First-principles data

According to HSE06 on r²SCAN geometries, an In atom (neighbours O at 2.05, 2.06, 2.10, 2.23 and 2.25 Å; nearest metal In at 3.24 Å; 4.91 Å from the defect) at an O vacancy (charge +1; the missing O was bonded to 2 Ga and 1 Zn; nearest metals Ga at 1.6 Å, Zn at 1.7 Å, Ga at 2.1 Å, Zn at 3.6 Å and Zn at 3.6 Å) in a-InGaZnO4 (cooling rate 3 K/ps) (remark: a learned potential made the glass; this form is never the stable one in HSE06) has a site-projected s spin magnetisation (PAW sphere) of 0.002 electrons, a n_p↑ − n_p↓ within the atomic PAW sphere of 0.001 electrons and a d-orbital spin population in the atom's PAW sphere of 0.000 electrons.

At the r2SCAN level, a Ga atom (neighbours O at 1.86, 1.87, 1.88, 1.94 and 2.35 Å; nearest metal Ga at 3.10 Å; 2.8 Å from the defect) at interstitial H (charge 0; as H on metal; nearest metals Ga at 2.0 Å, Ga at 2.7 Å, Ga at 2.8 Å, Ga at 3.0 Å and Ga at 3.1 Å) in amorphous oxide of In and Ga in the atomic ratio 1:2 (remark: a learned potential made the glass; this form is never the stable one in HSE06) shows a site-projected s spin magnetisation (PAW sphere) of -0.001 electrons, a n_p↑ − n_p↓ within the atomic PAW sphere of -0.001 electrons and a d-orbital spin population in the atom's PAW sphere of 0.000 electrons.

At the HSE06 on r²SCAN geometries level, an In atom (neighbours O at 2.06, 2.09, 2.12, 2.17 and 2.29 Å; nearest metal In at 3.00 Å; 2.29 Å from the defect) at an O vacancy (charge +1; the missing O was bonded to 2 In and 2 Zn; nearest metals In at 2.3 Å, In at 2.3 Å, Zn at 2.7 Å, Zn at 3.1 Å and In at 3.7 Å) in amorphous phase of In-Ga-Zn-O with 2:1:2 cation stoichiometry (remark: a learned potential made the glass; it may ionize in a larger cell; this form is never the stable one in HSE06) shows a site-projected s spin magnetisation (PAW sphere) of 0.010 electrons, a n_p↑ − n_p↓ within the atomic PAW sphere of 0.002 electrons and a d-orbital spin population in the atom's PAW sphere of 0.002 electrons.

According to LAK on r²SCAN geometries, a Zn atom (neighbours O at 1.93, 1.95, 1.96 and 2.00 Å; nearest metal Ga at 2.96 Å; 2.84 Å from the defect) at an O vacancy (charge +1; the missing O was bonded to 1 Ga and 2 Zn; nearest metals Ga at 1.8 Å, Zn at 1.9 Å, Zn at 2.6 Å, Zn at 2.8 Å and Zn at 2.9 Å) in amorphous oxide of Ga and Zn in the atomic ratio 1:5 (remark: a learned potential made the glass; this form is never the stable one in HSE06) has a site-projected s spin magnetisation (PAW sphere) of -0.002 electrons, a n_p↑ − n_p↓ within the atomic PAW sphere of -0.003 electrons and a d-orbital spin population in the atom's PAW sphere of 0.002 electrons.

At the HSE06 on r²SCAN geometries level, an O atom (neighbours Ga at 1.86 Å (which has 4 O), Ga at 1.87 Å (3 O), Ga at 1.95 Å (5 O); 2.95 Å from the defect) at an O vacancy (charge +1; the missing O was bonded to 3 Ga; nearest metals Ga at 1.7 Å, Ga at 2.5 Å, Ga at 2.6 Å, Ga at 3.6 Å and Ga at 3.6 Å) in Ga2O3 in the amorphous phase (remark: a learned potential made the glass; this form is never the stable one in HSE06) shows a site-projected s spin magnetisation (PAW sphere) of 0.009 electrons and a n_p↑ − n_p↓ within the atomic PAW sphere of 0.040 electrons.

According to LAK on r²SCAN geometries, an H atom (neighbours Zn at 1.77 Å (which has 4 O), In at 1.94 Å (4 O), Zn at 1.95 Å (3 O); nearest O at 2.54 and 2.61 Å) at an O vacancy holding two H (charge +1; as two H on metals; the missing O was bonded to 2 In and 2 Zn; nearest metals Zn at 2.0 Å, In at 2.0 Å, Zn at 2.2 Å, In at 2.9 Å and Ga at 3.0 Å) in amorphous In-Ga-Zn oxide (In:Ga:Zn = 1:1:4) (remark: a learned potential made the glass; the structure isn't a minimum in HSE06; this form is never the stable one in HSE06) has a site-projected s spin magnetisation (PAW sphere) of 0.017 electrons.

At the LAK on r²SCAN geometries level, a Ga atom (neighbours O at 1.83, 1.83, 1.87 and 1.88 Å; nearest metal Zn at 3.00 Å; 3.16 Å from the defect) at an O vacancy holding two H (charge +1; as two H on metals; the missing O was bonded to 1 In, 1 Ga and 2 Zn; nearest metals Ga at 1.7 Å, Zn at 1.9 Å, Zn at 2.3 Å, In at 2.8 Å and Zn at 3.5 Å) in amorphous In-Ga-Zn oxide (In:Ga:Zn = 1:3:2) (remark: a learned potential made the glass; this form is never the stable one in HSE06) shows a site-projected s spin magnetisation (PAW sphere) of -0.002 electrons, a n_p↑ − n_p↓ within the atomic PAW sphere of -0.002 electrons and a d-orbital spin population in the atom's PAW sphere of 0.002 electrons.

At the LAK on r²SCAN geometries level, an H atom (neighbours Ga at 1.66 Å (which has 3 O), Zn at 1.70 Å (3 O); nearest O at 2.67 and 2.81 Å) at an O vacancy holding one H (charge 0; as H on metal; the missing O was bonded to 1 Ga and 2 Zn; nearest metals Ga at 1.8 Å, Zn at 2.1 Å, Zn at 2.7 Å, Zn at 2.8 Å and Zn at 3.7 Å) in amorphous phase of In-Ga-Zn-O with 1:1:2 cation stoichiometry (remark: a learned potential made the glass; it may ionize in a larger cell; this form is never the stable one in HSE06) shows a site-projected s spin magnetisation (PAW sphere) of 0.004 electrons.

According to LAK on r²SCAN geometries, a Zn atom (neighbours O at 1.90, 1.92 and 1.95 Å; H at 1.78 Å; nearest metal Zn at 2.76 Å; 1.78 Å from the defect) at interstitial H (charge 0; as H on metal; nearest metals Zn at 1.7 Å, Zn at 1.8 Å, In at 2.8 Å, Zn at 2.9 Å and Zn at 3.3 Å) in amorphous oxide of In and Zn in the atomic ratio 1:2 (remark: a learned potential made the glass; the structure isn't a minimum in HSE06; this form is never the stable one in HSE06) has a site-projected s spin magnetisation (PAW sphere) of -0.007 electrons, a n_p↑ − n_p↓ within the atomic PAW sphere of 0.008 electrons and a d-orbital spin population in the atom's PAW sphere of 0.048 electrons.

According to r2SCAN, an In atom (neighbours O at 2.08, 2.09, 2.09 and 2.11 Å; nearest metal Zn at 2.99 Å; 2.49 Å from the defect) at an O vacancy (charge +1; the missing O was bonded to 1 In and 4 Zn; nearest metals Zn at 2.0 Å, Zn at 2.0 Å, Zn at 2.0 Å, In at 2.5 Å and Zn at 2.7 Å) in amorphous oxide of In and Zn in the atomic ratio 1:5 (remark: a learned potential made the glass; it may ionize in a larger cell; this form is never the stable one in HSE06) has a site-projected s spin magnetisation (PAW sphere) of 0.004 electrons, a n_p↑ − n_p↓ within the atomic PAW sphere of 0.002 electrons and a d-orbital spin population in the atom's PAW sphere of 0.003 electrons.

At the HSE06 on r²SCAN geometries level, an In atom (neighbours O at 2.08, 2.10, 2.17, 2.21 and 2.22 Å; nearest metal Zn at 2.92 Å; 1.98 Å from the defect) at an O vacancy (charge +1; the missing O was bonded to 3 In; nearest metals In at 2.0 Å, In at 2.0 Å, In at 2.3 Å, Zn at 3.4 Å and Zn at 3.5 Å) in amorphous In-Zn oxide (In:Zn = 5:1) (remark: a learned potential made the glass; it may ionize in a larger cell; this form is never the stable one in HSE06) shows a site-projected s spin magnetisation (PAW sphere) of 0.010 electrons, a n_p↑ − n_p↓ within the atomic PAW sphere of 0.006 electrons and a d-orbital spin population in the atom's PAW sphere of 0.004 electrons.

At the HSE06 on r²SCAN geometries level, an O atom (neighbours Ga at 1.88 Å (which has 4 O), Ga at 1.94 Å (4 O), Ga at 2.15 Å (5 O); 2.92 Å from the defect) at an O vacancy (charge +1; the missing O was bonded to 3 In and 1 Ga; nearest metals Ga at 1.9 Å, In at 2.3 Å, In at 2.6 Å, In at 2.6 Å and Ga at 3.2 Å) in amorphous In-Ga-Zn oxide (In:Ga:Zn = 1:4:1) (remark: a learned potential made the glass; this form is never the stable one in HSE06) shows a site-projected s spin magnetisation (PAW sphere) of 0.007 electrons and a n_p↑ − n_p↓ within the atomic PAW sphere of 0.047 electrons.

At the HSE06 on r²SCAN geometries level, a Zn atom (neighbours O at 1.82, 1.93 and 2.05 Å; nearest metal Zn at 2.51 Å; 2.3 Å from the defect) at an O vacancy (charge +1; the missing O was bonded to 1 Ga and 3 Zn; nearest metals Zn at 2.0 Å, Zn at 2.1 Å, Zn at 2.3 Å, Zn at 3.0 Å and Ga at 3.0 Å) in amorphous oxide of Ga and Zn in the atomic ratio 1:2 (remark: a learned potential made the glass; this form is never the stable one in HSE06) shows a site-projected s spin magnetisation (PAW sphere) of 0.022 electrons, a n_p↑ − n_p↓ within the atomic PAW sphere of 0.040 electrons and a d-orbital spin population in the atom's PAW sphere of 0.014 electrons.

According to LAK on r²SCAN geometries, an O atom (neighbours Ga at 1.83 Å (which has 4 O), Ga at 1.88 Å (4 O), Ga at 1.94 Å (3 O); 2.7 Å from the defect) at an O vacancy (charge +1; the missing O was bonded to 3 Ga; nearest metals Ga at 1.8 Å, Ga at 1.9 Å, Ga at 2.9 Å, Zn at 3.7 Å and Ga at 3.7 Å) in amorphous Ga-Zn oxide (Ga:Zn = 5:1) (remark: a learned potential made the glass; this form is never the stable one in HSE06) has a site-projected s spin magnetisation (PAW sphere) of 0.010 electrons and a n_p↑ − n_p↓ within the atomic PAW sphere of 0.047 electrons.

According to LAK on r²SCAN geometries, an O atom (neighbours Ga at 1.81 Å (which has 3 O), Ga at 1.90 Å (5 O), In at 2.28 Å (6 O); 2.92 Å from the defect) at an O vacancy (charge +1; the missing O was bonded to 2 In and 1 Ga; nearest metals Ga at 2.0 Å, In at 2.3 Å, In at 2.4 Å, Ga at 2.9 Å and In at 3.5 Å) in amorphous oxide of In and Ga in the atomic ratio 3:1 (remark: a learned potential made the glass; it may ionize in a larger cell; this form is never the stable one in HSE06) has a site-projected s spin magnetisation (PAW sphere) of 0.004 electrons and a n_p↑ − n_p↓ within the atomic PAW sphere of 0.031 electrons.

According to r2SCAN, an O atom (neighbours Ga at 1.89 Å (which has 5 O), Ga at 2.00 Å (6 O), In at 2.12 Å (4 O), Ga at 2.25 Å (6 O); 4.35 Å from the defect) at an O vacancy holding one H (charge 0; as H on metal; the missing O was bonded to 3 Ga; nearest metals Ga at 1.8 Å, Ga at 1.9 Å, Ga at 2.2 Å, Ga at 3.3 Å and In at 3.9 Å) in amorphous oxide of In and Ga in the atomic ratio 1:5 (remark: a learned potential made the glass; the structure isn't a minimum in HSE06; this form is never the stable one in HSE06) has a site-projected s spin magnetisation (PAW sphere) of 0.010 electrons and a n_p↑ − n_p↓ within the atomic PAW sphere of 0.093 electrons.

At the HSE06 on r²SCAN geometries level, an In atom (neighbours O at 2.04, 2.08, 2.16 and 2.51 Å; nearest metal In at 3.10 Å; 1.86 Å from the defect) with the most spin in its sphere at an O vacancy (charge +1; the missing O was bonded to 3 In and 1 Ga; nearest metals In at 1.9 Å, In at 2.1 Å, Ga at 2.2 Å, In at 2.7 Å and Ga at 3.3 Å) in amorphous oxide of In and Ga in the atomic ratio 2:1 (remark: a learned potential made the glass; this form is never the stable one in HSE06) shows a site-projected s spin magnetisation (PAW sphere) of 0.129 electrons, a n_p↑ − n_p↓ within the atomic PAW sphere of 0.084 electrons and a d-orbital spin population in the atom's PAW sphere of 0.008 electrons.

According to HSE06 on r²SCAN geometries, an In atom (neighbours O at 2.11, 2.11, 2.12, 2.14 and 2.15 Å; nearest metal Ga at 3.05 Å; 4.4 Å from the defect) at an O vacancy (charge +1; the missing O was bonded to 3 In and 1 Zn; nearest metals Zn at 1.8 Å, In at 2.1 Å, In at 2.2 Å, In at 2.8 Å and Zn at 3.0 Å) in amorphous phase of In-Ga-Zn-O with 5:1:3 cation stoichiometry (remark: a learned potential made the glass; it may ionize in a larger cell; this form is never the stable one in HSE06) has a site-projected s spin magnetisation (PAW sphere) of 0.008 electrons, a n_p↑ − n_p↓ within the atomic PAW sphere of 0.004 electrons and a d-orbital spin population in the atom's PAW sphere of 0.001 electrons.

According to HSE06 on r²SCAN geometries, an In atom (neighbours O at 2.09, 2.11, 2.12 and 2.17 Å; nearest metal In at 3.16 Å; 2.32 Å from the defect) with the most spin in its sphere at an O vacancy (charge +1; the missing O was bonded to 3 In and 1 Zn; nearest metals In at 2.2 Å, In at 2.3 Å, Zn at 2.6 Å, In at 2.6 Å and Ga at 3.3 Å) in amorphous In-Ga-Zn oxide (In:Ga:Zn = 4:1:1) (remark: a learned potential made the glass; it may ionize in a larger cell; this form is never the stable one in HSE06) has a site-projected s spin magnetisation (PAW sphere) of 0.083 electrons, a n_p↑ − n_p↓ within the atomic PAW sphere of 0.034 electrons and a d-orbital spin population in the atom's PAW sphere of 0.008 electrons.

According to HSE06 on r²SCAN geometries, an In atom (neighbours O at 2.08, 2.12, 2.19, 2.21, 2.37 and 2.61 Å; nearest metal Zn at 2.96 Å; 5.15 Å from the defect) at an O vacancy (charge +1; the missing O was bonded to 3 In and 1 Zn; nearest metals In at 2.1 Å, In at 2.5 Å, Zn at 2.6 Å, In at 2.9 Å and Zn at 3.4 Å) in amorphous oxide of In and Zn in the atomic ratio 1:1 (remark: a learned potential made the glass; it may ionize in a larger cell; this form is never the stable one in HSE06) has a site-projected s spin magnetisation (PAW sphere) of 0.007 electrons, a n_p↑ − n_p↓ within the atomic PAW sphere of 0.004 electrons and a d-orbital spin population in the atom's PAW sphere of 0.001 electrons.

According to HSE06 on r²SCAN geometries, an O atom (neighbours Ga at 1.84 Å (which has 3 O), Ga at 1.86 Å (4 O), Zn at 1.97 Å (4 O); 2.79 Å from the defect) at an O vacancy (charge +1; the missing O was bonded to 2 Ga and 1 Zn; nearest metals Ga at 1.6 Å, Zn at 2.0 Å, Ga at 2.5 Å, Zn at 2.9 Å and Ga at 3.1 Å) in amorphous Ga-Zn oxide (Ga:Zn = 2:1) (remark: a learned potential made the glass; this form is never the stable one in HSE06) has a site-projected s spin magnetisation (PAW sphere) of 0.007 electrons and a n_p↑ − n_p↓ within the atomic PAW sphere of 0.042 electrons.

At the LAK on r²SCAN geometries level, an O atom (neighbours Ga at 1.90 Å (which has 3 O), Zn at 1.93 Å (3 O), Zn at 2.03 Å (4 O), Zn at 2.22 Å (6 O); 2.54 Å from the defect) at an O vacancy (charge +1; the missing O was bonded to 2 Ga and 2 Zn; nearest metals Ga at 1.8 Å, Ga at 1.8 Å, Zn at 2.3 Å, Zn at 2.4 Å and Zn at 3.5 Å) in amorphous oxide of Ga and Zn in the atomic ratio 1:1 (remark: a learned potential made the glass; this form is never the stable one in HSE06) shows a site-projected s spin magnetisation (PAW sphere) of 0.009 electrons and a n_p↑ − n_p↓ within the atomic PAW sphere of 0.085 electrons.

At the HSE06 on r²SCAN geometries level, an In atom (neighbours O at 2.11, 2.11, 2.13, 2.21, 2.24 and 2.39 Å; nearest metal Ga at 2.87 Å; 4.83 Å from the defect) at an O vacancy (charge +1; the missing O was bonded to 2 In and 2 Ga; nearest metals In at 2.0 Å, In at 2.4 Å, Ga at 2.4 Å, Ga at 2.7 Å and Zn at 3.1 Å) in amorphous phase of In-Ga-Zn-O with 2:3:1 cation stoichiometry (remark: a learned potential made the glass; it may ionize in a larger cell; this form is never the stable one in HSE06) shows a site-projected s spin magnetisation (PAW sphere) of 0.003 electrons, a n_p↑ − n_p↓ within the atomic PAW sphere of 0.001 electrons and a d-orbital spin population in the atom's PAW sphere of 0.000 electrons.